Simulation summary

We ran DFT (LDA) on In2Cu2BiSb (P-4m2) and found that its C44 is 4.21 GPa and its isotropic Poisson ratio (VRH) is 0.442. We ran SevenNet-0+D3(BJ) (machine-learned potential) on CdZn3O4 (cadmium zinc oxide) (R-3m) and found that its C44 is 43.59 GPa, its isotropic Poisson ratio (VRH) is 0.382, its longitudinal wave speed c_L in a polycrystal is 5.737 km s⁻¹, its speed of sound (shear waves, polycrystal) is 2.510 km s⁻¹ and its Debye temperature from elastic constants is 382.2 K. When Zn7S2Se2Te3 (R3m) is calculated with PET-OMat-S+D3(BJ) (machine-learned potential), the C44 is 21.65 GPa, the isotropic Poisson ratio (VRH) is 0.306, the longitudinal wave speed c_L in a polycrystal is 4.167 km s⁻¹, the speed of sound (shear waves, polycrystal) is 2.204 km s⁻¹ and the Debye temperature from elastic constants is 254.1 K. When the V-Cr-Ni-In compound VCrNi12In2 (I4/mmm) is calculated with PET-OMat-S (machine-learned potential), the C44 is 99.27 GPa, the isotropic Poisson ratio (VRH) is 0.299, the longitudinal wave speed c_L in a polycrystal is 5.638 km s⁻¹, the speed of sound (shear waves, polycrystal) is 3.020 km s⁻¹ and the Debye temperature from elastic constants is 438.7 K. We ran SevenNet-l3i5 (machine-learned potential) on the Ta-Pt-Al-In compound Ta2Pt2AlIn (P-4m2) and found that its C44 is 19.77 GPa, its isotropic Poisson ratio (VRH) is 0.422, its longitudinal wave speed c_L in a polycrystal is 3.888 km s⁻¹, its speed of sound (shear waves, polycrystal) is 1.432 km s⁻¹ and its Debye temperature from elastic constants is 179.2 K. When the Zr-Ni-Cu compound Zr2Ni3Cu3 (R32) is calculated with MACE-MPA-0 (machine-learned potential), the C44 is 45.56 GPa, the isotropic Poisson ratio (VRH) is 0.398, the longitudinal wave speed c_L in a polycrystal is 4.853 km s⁻¹, the speed of sound (shear waves, polycrystal) is 1.996 km s⁻¹ and the Debye temperature from elastic constants is 278.0 K. We ran MACE-MPA-0 (machine-learned potential) on the Ti-Mo-Al compound Ti2MoAl (P4/mmm) and found that its C44 is 72.27 GPa, its isotropic Poisson ratio (VRH) is 0.284, its longitudinal wave speed c_L in a polycrystal is 6.434 km s⁻¹, its speed of sound (shear waves, polycrystal) is 3.535 km s⁻¹ and its Debye temperature from elastic constants is 462.5 K. We ran PET-OMat-S (machine-learned potential) on Mn2Ga2Si (manganese gallium silicide) (P-3m1) and found that its C44 is 57.58 GPa, its isotropic Poisson ratio (VRH) is 0.295, its longitudinal wave speed c_L in a polycrystal is 5.210 km s⁻¹, its speed of sound (shear waves, polycrystal) is 2.809 km s⁻¹ and its Debye temperature from elastic constants is 383.3 K. When Fe7Ir (P4/mmm) is calculated with PET-OMat-S (machine-learned potential), the C44 is 105.2 GPa, the isotropic Poisson ratio (VRH) is 0.258, the longitudinal wave speed c_L in a polycrystal is 5.106 km s⁻¹, the speed of sound (shear waves, polycrystal) is 2.916 km s⁻¹ and the Debye temperature from elastic constants is 419.6 K. When CaAu3Ni2 (P6/mmm) (on the lattice of BaAu3Ni2) is calculated with SevenNet-0 (machine-learned potential), the C44 is 22.69 GPa, the isotropic Poisson ratio (VRH) is 0.350, the longitudinal wave speed c_L in a polycrystal is 3.470 km s⁻¹, the speed of sound (shear waves, polycrystal) is 1.667 km s⁻¹ and the Debye temperature from elastic constants is 207.3 K. When Fe2Co2Ni (R3m) is calculated with SevenNet-l3i5 (machine-learned potential), the C44 is 54.71 GPa, the isotropic Poisson ratio (VRH) is 0.271, the longitudinal wave speed c_L in a polycrystal is 5.555 km s⁻¹, the speed of sound (shear waves, polycrystal) is 3.113 km s⁻¹ and the Debye temperature from elastic constants is 461.0 K. When Al7P2As3N2 (R3m) is calculated with PET-OMat-S (machine-learned potential), the C44 is 34.68 GPa, the isotropic Poisson ratio (VRH) is 0.348, the Vickers hardness H_V from an empirical formula is 4.285 GPa, the longitudinal wave speed c_L in a polycrystal is 6.184 km s⁻¹, the speed of sound (shear waves, polycrystal) is 2.989 km s⁻¹ and the Debye temperature from elastic constants is 376.1 K. We ran SevenNet-l3i5 (machine-learned potential) on InGaF6 (indium gallium fluoride) (R-3) and found that its C44 is 44.61 GPa, its isotropic Poisson ratio (VRH) is 0.099, its longitudinal wave speed c_L in a polycrystal is 3.934 km s⁻¹, its speed of sound (shear waves, polycrystal) is 2.624 km s⁻¹ and its Debye temperature from elastic constants is 353.0 K. We ran MACE-MPA-0 (machine-learned potential) on MgSc2SnO (magnesium scandium tin oxide) (P4/mmm) and found that its C44 is 10.15 GPa and its isotropic Poisson ratio (VRH) is 0.339. When the Co-Ru compound Co3Ru2 (P4/mmm) is calculated with MACE-MPA-0 (machine-learned potential), the C44 is 168.6 GPa, the isotropic Poisson ratio (VRH) is 0.269, the longitudinal wave speed c_L in a polycrystal is 6.373 km s⁻¹, the speed of sound (shear waves, polycrystal) is 3.584 km s⁻¹ and the Debye temperature from elastic constants is 516.4 K. We ran SevenNet-0 (machine-learned potential) on LaFePdSb2 (lanthanum iron palladium antimonide) (P4/nmm) and found that its C44 is 24.17 GPa, its isotropic Poisson ratio (VRH) is 0.360, its longitudinal wave speed c_L in a polycrystal is 3.499 km s⁻¹, its speed of sound (shear waves, polycrystal) is 1.637 km s⁻¹ and its Debye temperature from elastic constants is 195.8 K. When Zn3SeTe2 (I-4m2) is calculated with Stillinger-Weber (force field), the C44 is 31.36 GPa, the isotropic Poisson ratio (VRH) is 0.320, the longitudinal wave speed c_L in a polycrystal is 4.310 km s⁻¹, the speed of sound (shear waves, polycrystal) is 2.216 km s⁻¹ and the Debye temperature from elastic constants is 247.8 K. When the W-Cu-Al compound WCu3Al2 (P63/mmc) is calculated with SevenNet-0 (machine-learned potential), the C44 is 16.72 GPa, the isotropic Poisson ratio (VRH) is 0.407, the longitudinal wave speed c_L in a polycrystal is 4.325 km s⁻¹, the speed of sound (shear waves, polycrystal) is 1.716 km s⁻¹ and the Debye temperature from elastic constants is 243.4 K. We ran MACE-MPA-0 (machine-learned potential) on IrPt4Ni3 (I4/mmm) and found that its C44 is 116.0 GPa, its isotropic Poisson ratio (VRH) is 0.336, its longitudinal wave speed c_L in a polycrystal is 4.594 km s⁻¹, its speed of sound (shear waves, polycrystal) is 2.285 km s⁻¹ and its Debye temperature from elastic constants is 317.8 K. When MgZn5Te6 (magnesium zinc telluride) (P3m1) is calculated with SevenNet-0 (machine-learned potential), the C44 is 13.05 GPa, the isotropic Poisson ratio (VRH) is 0.339, the longitudinal wave speed c_L in a polycrystal is 3.483 km s⁻¹, the speed of sound (shear waves, polycrystal) is 1.718 km s⁻¹ and the Debye temperature from elastic constants is 184.0 K. When Ge2Si (I4/mmm) is calculated with DFT-PBEsol, the C44 is -4.24 GPa. When Fe2Ga2Se5 (iron gallium selenide) (P-3m1) (lattice fixed to that of Fe2Ga2S5) is calculated with rVV10, the C44 is 20.87 GPa and the maximum site-projected spin moment is 2.452 μ_B. We ran SevenNet-0 (machine-learned potential) on the Ti-V-Mn compound TiVMn4 (P-3m1) and found that its C44 is 23.47 GPa, its isotropic Poisson ratio (VRH) is 0.430, its longitudinal wave speed c_L in a polycrystal is 6.136 km s⁻¹, its speed of sound (shear waves, polycrystal) is 2.145 km s⁻¹ and its Debye temperature from elastic constants is 315.9 K. We ran SevenNet-l3i5 (machine-learned potential) on Ru3NiGa4 (R-3m) and found that its C44 is 36.07 GPa, its isotropic Poisson ratio (VRH) is 0.407, its longitudinal wave speed c_L in a polycrystal is 4.902 km s⁻¹, its speed of sound (shear waves, polycrystal) is 1.944 km s⁻¹ and its Debye temperature from elastic constants is 274.9 K.